Calculated properties

HSE06 on r2SCAN geometries gives a Zn atom (bonded to 4 O; 2.99 Å from the defect) at an O vacancy holding one H (charge +1; as H on metal; the missing O was bonded to 2 In and 1 Zn; nearest metals In at 1.9 Å, In at 2.0 Å, In at 3.2 Å, Zn at 3.4 Å and In at 3.4 Å) in a-InGaZnO<sub>4</sub> (low density, 5.53 g/cc) (remark: such values missed their lab check; a learned potential made the glass; includes a lasting rearrangement of the glass) a quadrupole coupling C_Q of ⁶⁷Zn of -13.6 MHz.